Calculated properties

Calculations on ZnSnGe2O4 [I4mm] with DFT-LDA yield a C13 of 34.25 GPa, a C33 of 104.7 GPa, a C44 of 31.95 GPa and a Poisson's ratio (Voigt–Reuss–Hill average) of 0.335. With GGA-PBE, we obtain for Ge5Si9 [No. 160] a cell parameter a of 3.932 Å, a c lattice constant of 67.42 Å, a density of 3.399 g/cm^3 and a nearest-neighbor distance averaged over all atoms of 2.395 Å. Calculations on AlIn3NSb3 [R3m] with DFT-LDA (remark: doubtful: the cell is unstable against strain in DFT) yield a C11 of 86.46 GPa, a C12 of 51.70 GPa, a C13 of 37.01 GPa, a C33 of 101.8 GPa and a C44 of -12.13 GPa. With GGA-PBE, we obtain for NbO6Sr2Ti [No. 87] (ε_biax = +3% in the (001) plane, all other strains zero) a nearest-neighbor distance averaged over all atoms of 2.191 Å, a d_min(Nb–first shell) of 2.017 Å and a maximum distance from Nb to its first-shell neighbors of 2.055 Å.